DFT results

Formula  Symmetry  Functional  V/N [Å³ per atom]
Sb3S2Cl5  No. 217  DFT-r2SCAN  24.3
Ba2MnFeO6  No. 164  r2SCAN+U  12.9